First-principles data

According to r2SCAN shifted to the HSE06 gap, BaAl2SiS6 (space group P1) has a zero-frequency electronic refractive index of 2.18, an optical permittivity ε_opt of 4.77, an index of refraction n for 589 nm light of 2.26, a static electronic birefringence of 0.027, a Δn at 589 nm of 0.031 and an Abbe value of 23.
According to r2SCAN shifted to the HSE06 gap + spin-orbit coupling, Cs2PbBr3F (space group Immm) has a zero-frequency electronic refractive index of 1.86, an optical permittivity ε_opt of 3.47, an index of refraction n for 589 nm light of 1.98, a static electronic birefringence of 0.260, a Δn at 589 nm of 0.420 and a direct absorption onset at α = 1 μm⁻¹ of 2.51 eV.
At the r2SCAN+rVV10 shifted to the HSE06 gap level, RbAgZrTe2S (space group P21/m) shows a zero-frequency electronic refractive index of 2.96, an optical permittivity ε_opt of 8.78, an index of refraction n for 589 nm light of 3.51, a static electronic birefringence of 0.434, a Δn at 589 nm of 0.702 and a direct absorption onset at α = 1 μm⁻¹ of 0.88 eV.
At the r2SCAN+U+rVV10 shifted to the HSE06 gap level, NaHgCrCl6 (space group P-31c) shows a zero-frequency electronic refractive index of 1.90, an optical permittivity ε_opt of 3.62, an index of refraction n for 589 nm light of 1.96, a static electronic birefringence of 0.057, a Δn at 589 nm of 0.065 and an Abbe value of 22.
According to r2SCAN+rVV10 shifted to the HSE06 gap, BaS3 (space group P21212) has a zero-frequency electronic refractive index of 2.35, an optical permittivity ε_opt of 5.54, an index of refraction n for 589 nm light of 2.61, a static electronic birefringence of 0.429, a Δn at 589 nm of 0.684 and a direct absorption onset at α = 1 μm⁻¹ of 2.14 eV.
At the r2SCAN+U shifted to the HSE06 gap level, Ba3NiSb2O9 (space group P63/mmc) shows a zero-frequency electronic refractive index of 1.95, an optical permittivity ε_opt of 3.82, an index of refraction n for 589 nm light of 1.99, a static electronic birefringence of 0.009, a Δn at 589 nm of 0.009 and an Abbe value of 38.
At the r2SCAN shifted to the HSE06 gap level, Tb2Se3 (space group Pnma) shows a zero-frequency electronic refractive index of 2.87, an optical permittivity ε_opt of 8.23, an index of refraction n for 589 nm light of 3.26, a static electronic birefringence of 0.078, a Δn at 589 nm of 0.158 and a direct absorption onset at α = 1 μm⁻¹ of 1.67 eV.
According to r2SCAN+rVV10 shifted to the HSE06 gap, K2NaNpSe4 (space group P2/m) has a zero-frequency electronic refractive index of 2.60, an optical permittivity ε_opt of 6.78, an index of refraction n for 589 nm light of 2.37, a static electronic birefringence of 0.506, a Δn at 589 nm of 0.489 and a direct absorption onset at α = 1 μm⁻¹ of 1.17 eV.
According to r2SCAN+rVV10 shifted to the HSE06 gap, Tl2CaBr8 (space group C2/m) has a zero-frequency electronic refractive index of 2.02, an optical permittivity ε_opt of 4.06, an index of refraction n for 589 nm light of 2.17, a static electronic birefringence of 0.142, a Δn at 589 nm of 0.143 and a direct absorption onset at α = 1 μm⁻¹ of 2.40 eV.
At the r2SCAN shifted to the HSE06 gap level, LiAlSi4O10 (space group P2/c) shows a zero-frequency electronic refractive index of 1.49, an optical permittivity ε_opt of 2.21, an index of refraction n for 589 nm light of 1.49, a static electronic birefringence of 0.008, a Δn at 589 nm of 0.008 and an Abbe value of 87. As measured, LiAlSi4O10 (P2/c) has a refractive index of 1.51 (petalite, at 589 nm, birefringent). As measured, LiAlSi4O10 (petalite) has a size of the birefringence of 0.014 (at 589 nm).
According to r2SCAN+U+rVV10 shifted to the HSE06 gap, trivanadium heptoxide (space group Pmmn) has a zero-frequency electronic refractive index of 2.24, an optical permittivity ε_opt of 5.04, an index of refraction n for 589 nm light of 2.47, a static electronic birefringence of 0.277, a Δn at 589 nm of 0.482 and a direct absorption onset at α = 1 μm⁻¹ of 2.43 eV.
According to r2SCAN+U shifted to the HSE06 gap, MgVF4 (space group Cmmm) has a zero-frequency electronic refractive index of 1.47, an optical permittivity ε_opt of 2.16, an index of refraction n for 589 nm light of 1.48, a static electronic birefringence of 0.036, a Δn at 589 nm of 0.039 and an Abbe value of 81.
According to r2SCAN+rVV10 shifted to the HSE06 gap, BNH2Br2 (space group Cmc2_1) has a zero-frequency electronic refractive index of 1.75, an optical permittivity ε_opt of 3.06, an index of refraction n for 589 nm light of 1.77, a static electronic birefringence of 0.132, a Δn at 589 nm of 0.141 and an Abbe value of 45.
According to r2SCAN shifted to the HSE06 gap, tricalcium tungstate (space group C2/m) has a zero-frequency electronic refractive index of 2.01, an optical permittivity ε_opt of 4.05, an index of refraction n for 589 nm light of 2.06, a static electronic birefringence of 0.033, a Δn at 589 nm of 0.039 and an Abbe value of 27.
At the r2SCAN+rVV10 shifted to the HSE06 gap level, C6H4Cl2CuN2 (space group P2_1/c) shows a zero-frequency electronic refractive index of 1.77, an optical permittivity ε_opt of 3.14, an index of refraction n for 589 nm light of 1.81, a static electronic birefringence of 0.255, a Δn at 589 nm of 0.272 and an Abbe value of 25.
According to r2SCAN shifted to the HSE06 gap, HgZrF6 (space group Fm-3m) has a zero-frequency electronic refractive index of 1.45, an optical permittivity ε_opt of 2.11, an index of refraction n for 589 nm light of 1.46, an Abbe value of 57, a direct absorption onset at α = 1 μm⁻¹ of 6.57 eV and a theoretical onset–gap separation (E_onset − E_gap) of 0.56 eV.
At the r2SCAN+rVV10 shifted to the HSE06 gap level, C11H12N2O9 (space group P-1) shows a zero-frequency electronic refractive index of 1.76, an optical permittivity ε_opt of 3.09, an index of refraction n for 589 nm light of 1.81, a static electronic birefringence of 0.429, a Δn at 589 nm of 0.498 and an Abbe value of 17.
At the r2SCAN+rVV10 shifted to the HSE06 gap level, NH4PH2Se2 (space group Cmme) shows a zero-frequency electronic refractive index of 2.09, an optical permittivity ε_opt of 4.39, an index of refraction n for 589 nm light of 2.23, a static electronic birefringence of 0.637, a Δn at 589 nm of 0.836 and a direct absorption onset at α = 1 μm⁻¹ of 2.92 eV.
At the r2SCAN+rVV10 shifted to the HSE06 gap level, CsCrSnS4 (space group Pm) shows a zero-frequency electronic refractive index of 2.39, an optical permittivity ε_opt of 5.71, an index of refraction n for 589 nm light of 2.59, a static electronic birefringence of 0.237, a Δn at 589 nm of 0.363 and a direct absorption onset at α = 1 μm⁻¹ of 2.57 eV.
At the r2SCAN+rVV10 shifted to the HSE06 gap level, Cs2LaYSe4 (space group P-3m1) shows a zero-frequency electronic refractive index of 2.25, an optical permittivity ε_opt of 5.07, an index of refraction n for 589 nm light of 2.39, a static electronic birefringence of 0.070, a Δn at 589 nm of 0.095 and an Abbe value of 11.
At the r2SCAN shifted to the HSE06 gap level, TlIn5S7 (space group P2_1/m) shows a zero-frequency electronic refractive index of 2.76, an optical permittivity ε_opt of 7.63, an index of refraction n for 589 nm light of 3.05, a static electronic birefringence of 0.055, a Δn at 589 nm of 0.101 and a direct absorption onset at α = 1 μm⁻¹ of 1.90 eV.
According to r2SCAN shifted to the HSE06 gap + spin-orbit coupling, K4YAc3O8 (space group R-3m) has a zero-frequency electronic refractive index of 1.83, an optical permittivity ε_opt of 3.34, an index of refraction n for 589 nm light of 1.86, a static electronic birefringence of 0.074, a Δn at 589 nm of 0.081 and an Abbe value of 36.
At the r2SCAN+U shifted to the HSE06 gap level, K2LiMnO4 (space group C2/m) shows a zero-frequency electronic refractive index of 1.80, an optical permittivity ε_opt of 3.25, an index of refraction n for 589 nm light of 1.85, a static electronic birefringence of 0.022, a Δn at 589 nm of 0.022 and an Abbe value of 20.
According to r2SCAN shifted to the HSE06 gap + spin-orbit coupling, Tl2GaAlS4 (space group I-4) has a zero-frequency electronic refractive index of 2.54, an optical permittivity ε_opt of 6.43, an index of refraction n for 589 nm light of 2.73, a static electronic birefringence of 0.211, a Δn at 589 nm of 0.252 and a direct absorption onset at α = 1 μm⁻¹ of 2.85 eV.